First-principles data

Within HISS, interstitial O near the interface of Al2O3 on As-terminated In0.5Ga0.5As(001) (2.9 Å into the amorphous Al2O3 from interface 1, the upper As-terminated (001) face of In0.5Ga0.5As against Al2O3, bonded to 3 Al at charge -2) (remark: one site in one model; shallow levels aren't counted; includes a wider rearrangement of the stack; the defect moves or rebonds away from this site) is found to have a charge state stable throughout the band gap of In$_{0.5}$Ga$_{0.5}$As of -2 e.
a single arsenic vacancy near the interface of fully strained In$_{0.5}$Ga$_{0.5}$As on (001)-oriented InP (9.6 Å into the In0.5Ga0.5As from interface 2, at a site bonded to 2 Ga + 2 In) was studied in r²SCAN (remark: one site in one model; shallow levels aren't counted), where its charge state stable throughout the band gap of In$_{0.5}$Ga$_{0.5}$As equals 1 e.